First-principles data

| compound | case | method | remark | result |
|---|---|---|---|---|
| amorphous HfO2 with 6.7 OH per nm² | reaction [C4H11O3P]* + Ru(tmm)(CO)3 → [C4H11O3P]Ru(tmm)(CO)2* + CO (Ru(tmm)(CO)3 = tricarbonyl(trimethylenemethane)ruthenium) at a full inhibitor layer of butylphosphonic acid (bound by BuPO3H2 + OH* → PC4H10O3* + H2O; 3.3 per nm²), 1.19 nm² cell, gas at 10 Pa | transition-state theory on ωB97M-V//r²SCAN+rVV10 | not checked against measurements; one patch of a glass that a learned potential made; with estimated vibrations | log10 of the site-normalized net reaction rate in s⁻¹ at 150 °C, with competing channels neglected -19.6; log10 of the site-normalized net reaction rate in s⁻¹ at 250 °C, with competing channels neglected -15.9; log10 of the site-normalized net reaction rate in s⁻¹ at 350 °C, with competing channels neglected -13.4 |
| bare Ru(0001) | reaction [C6H13S]* + Ru(EtCp)2 → EtCp* + [C6H13S]Ru(EtCp) (Ru(EtCp)2 = bis(ethylcyclopentadienyl)ruthenium) at a full inhibitor layer of hexanethiol (bound by HexSH → C6H13S* + ½ H2; 5.7 per nm²), less one molecule per cell,, 1.57 nm² cell, gas at 10 Pa | transition-state theory on optB88-vdW//r²SCAN+rVV10 | not checked against measurements; an inhibitor lifts off the surface, over an unknown barrier; from a constrained structure, not a true saddle; includes a rearrangement of the surface; the final products' energy is unknown; the top may be a constrained point on the way into the layer; with estimated vibrations | log10 of the site-normalized net reaction rate in s⁻¹ at 150 °C, with competing channels neglected -33.2; log10 of the site-normalized net reaction rate in s⁻¹ at 250 °C, with competing channels neglected -27.2; log10 of the site-normalized net reaction rate in s⁻¹ at 350 °C, with competing channels neglected -23.0 |
| bare W(110) | reaction HfCp2Me2 → Hf(C5H5)2Me* + Me* (HfCp2Me2 = bis(cyclopentadienyl)dimethylhafnium) at a full inhibitor layer of 3-hexyne (bound by hexyne → C6H9* + ½ H2; 3.4 per nm²), less one molecule per cell,, 1.48 nm² cell, gas at 10 Pa | transition-state theory on r²SCAN+rVV10 | not checked against measurements; from a constrained structure, not a true saddle; other bonds change too; the product can fall back, so it assumes a further step that takes 1 s; with estimated vibrations | log10 of the site-normalized net reaction rate in s⁻¹ at 150 °C, with competing channels neglected -24.0; log10 of the site-normalized net reaction rate in s⁻¹ at 250 °C, with competing channels neglected -20.2; log10 of the site-normalized net reaction rate in s⁻¹ at 350 °C, with competing channels neglected -18.6 |
| a-SiO2 (4.1 OH/nm²) | reaction O-H* + TiCl4 → O-TiCl3* + HCl at a full inhibitor layer of acetic acid (bound by AcOH + OH* → C2H3O2* + H2O; 3.4 per nm²), less one molecule per cell,, 1.45 nm² cell, gas at 10 Pa | transition-state theory on rev-vdW-DF2//r²SCAN+rVV10 | not checked against measurements; one patch of a glass that a learned potential made; the slab has a lower form; with estimated vibrations | log10 of the site-normalized net reaction rate in s⁻¹ at 150 °C, with competing channels neglected -2.0; log10 of the site-normalized net reaction rate in s⁻¹ at 250 °C, with competing channels neglected -1.6; log10 of the site-normalized net reaction rate in s⁻¹ at 350 °C, with competing channels neglected -1.3 |
| a-Al2O3 (7.2 OH/nm²) | reaction O-H* + PH2(tBu) → O-PH2* + isobutane (PH2(tBu) = (tert-butyl)phosphine), 1.11 nm² cell, gas at 10 Pa | transition-state theory on ωB97M-V//r²SCAN+rVV10 | r2SCAN+rVV10 missed its lab check on sticking probabilities; one patch of a glass that a learned potential made; other bonds change too; the slab has a lower form; with estimated vibrations | log10 of the site-normalized net reaction rate in s⁻¹ at 150 °C, with competing channels neglected -25.5; log10 of the site-normalized net reaction rate in s⁻¹ at 250 °C, with competing channels neglected -20.6; log10 of the site-normalized net reaction rate in s⁻¹ at 350 °C, with competing channels neglected -17.3; log10 of the site-normalized net reaction rate in s⁻¹ at 450 °C, with competing channels neglected -14.8 |
| bare Mo(110) | reaction MoCl5 → MoCl4* + Cl* at a full inhibitor layer of butanal (bound by butanal → C4H7O* + ½ H2; 5.9 per nm²), 1.54 nm² cell, gas at 10 Pa | transition-state theory on rev-vdW-DF2//r²SCAN+rVV10 | not checked against measurements; each molecule is taken to wait as the bound ion; from a constrained structure, not a true saddle; other bonds change too; the adsorbed precursor is ionized, so this holds only at about one per cell; the inhibitors move aside, over an unknown barrier; the product can fall back, so it assumes a further step that takes 1 s; the rate leaves out the wait in a deeper state, so may be far too fast; the top may be a constrained point on the way into the layer; with estimated vibrations | log10 of the site-normalized net reaction rate in s⁻¹ at 250 °C, with competing channels neglected -4.6; log10 of the site-normalized net reaction rate in s⁻¹ at 400 °C, with competing channels neglected -6.7; log10 of the site-normalized net reaction rate in s⁻¹ at 550 °C, with competing channels neglected -8.1 |
| bare TiN(100) | reaction benzaldehyde → C7H5O* + H* (by C-H scission, with the H going to the surface's N), 1.16 nm² cell, gas at 10 Pa | transition-state theory on optB88-vdW//r²SCAN+rVV10 | r2SCAN+rVV10 missed its lab check on sticking probabilities; the product can fall back, so it assumes a further step that takes 1 s; with estimated vibrations | log10 of the site-normalized net reaction rate in s⁻¹ at 150 °C, with competing channels neglected -23.1; log10 of the site-normalized net reaction rate in s⁻¹ at 250 °C, with competing channels neglected -18.7; log10 of the site-normalized net reaction rate in s⁻¹ at 350 °C, with competing channels neglected -15.7; log10 of the site-normalized net reaction rate in s⁻¹ at 450 °C, with competing channels neglected -14.4 |
| Si(100)-(2×1) with Cl-Si-Si-Cl surface dimers (one Cl per dimer atom) | reaction Cl* + SiH3Me → H* + SiH2MeCl (SiH3Me = methylsilane), 1.18 nm² cell, gas at 10 Pa | transition-state theory on rev-vdW-DF2//r²SCAN+rVV10 | this method missed its lab check on sticking probabilities | log10 of the site-normalized net reaction rate in s⁻¹ at 150 °C, with competing channels neglected -14.6; log10 of the site-normalized net reaction rate in s⁻¹ at 250 °C, with competing channels neglected -11.7; log10 of the site-normalized net reaction rate in s⁻¹ at 350 °C, with competing channels neglected -9.7; log10 of the site-normalized net reaction rate in s⁻¹ at 450 °C, with competing channels neglected -8.2 |
| amorphous Si3N4 film surface with NH2 and NH site densities of 4.3 and 4.3 nm⁻², respectively | reaction N-H* + Hf(OiPr)4 → N-Hf(OiPr)3* + iPrOH (Hf(OiPr)4 = tetraisopropoxohafnium) at a full inhibitor layer of acetic acid (bound by AcOH + NH2* → C2H3O2* + NH3; 4.3 per nm²), less one molecule per cell,, 1.16 nm² cell, gas at 10 Pa | transition-state theory on rev-vdW-DF2//r²SCAN+rVV10 | not checked against measurements; crowded by its periodic images; its edge-sharing tetrahedra may be unusually reactive; one patch of a glass that a learned potential made; the slab has a lower form; with estimated vibrations | log10 of the site-normalized net reaction rate in s⁻¹ at 150 °C, with competing channels neglected -7.0; log10 of the site-normalized net reaction rate in s⁻¹ at 250 °C, with competing channels neglected -6.9; log10 of the site-normalized net reaction rate in s⁻¹ at 350 °C, with competing channels neglected -6.8 |
| clean Cu(111) surface | reaction HfCp(OMe)3 → Hf(OMe)3* + C5H5* (HfCp(OMe)3 = (cyclopentadienyl)trimethoxohafnium), 0.88 nm² cell, gas at 10 Pa | transition-state theory on r²SCAN+rVV10 | this method missed its lab check on sticking probabilities; crowded by its periodic images; the product can fall back, so it assumes a further step that takes 1 s; with estimated vibrations | log10 of the site-normalized net reaction rate in s⁻¹ at 150 °C, with competing channels neglected 2.4; log10 of the site-normalized net reaction rate in s⁻¹ at 250 °C, with competing channels neglected -1.1; log10 of the site-normalized net reaction rate in s⁻¹ at 350 °C, with competing channels neglected -3.5; log10 of the site-normalized net reaction rate in s⁻¹ at 450 °C, with competing channels neglected -5.3 |
| a-TiO2 (4.1 OH/nm²) | reaction BuSH → SBu* + H* (by S-H scission; BuSH = butanethiol), 1.46 nm² cell, gas at 10 Pa | transition-state theory on ωB97M-V//r²SCAN+rVV10 | r2SCAN+rVV10 missed its lab check on sticking probabilities; one patch of a glass that a learned potential made; the product can fall back, so it assumes a further step that takes 1 s; the product is barely a minimum; with estimated vibrations | log10 of the site-normalized net reaction rate in s⁻¹ at 150 °C, with competing channels neglected -7.4; log10 of the site-normalized net reaction rate in s⁻¹ at 250 °C, with competing channels neglected -8.8; log10 of the site-normalized net reaction rate in s⁻¹ at 350 °C, with competing channels neglected -9.8; log10 of the site-normalized net reaction rate in s⁻¹ at 450 °C, with competing channels neglected -10.5 |
| amorphous Ta2O5 (4.7 OH/nm²) after dissociative adsorption of MoCl5 to MoCl4* and Cl* (one surface O transferred to Mo in the relaxed product) | reaction MoOCl4* + H2 → MoHOCl3* + HCl, 1.27 nm² cell, gas at 10 Pa | transition-state theory on rev-vdW-DF2//r²SCAN+rVV10 | not checked against measurements; one patch of a glass that a learned potential made; the precursor's own reaction is doubtful; the reference surface relaxed to a lower form; the slab has a lower form | log10 of the site-normalized net reaction rate in s⁻¹ at 150 °C, with competing channels neglected -11.2; log10 of the site-normalized net reaction rate in s⁻¹ at 250 °C, with competing channels neglected -8.6; log10 of the site-normalized net reaction rate in s⁻¹ at 350 °C, with competing channels neglected -6.8; log10 of the site-normalized net reaction rate in s⁻¹ at 450 °C, with competing channels neglected -5.5 |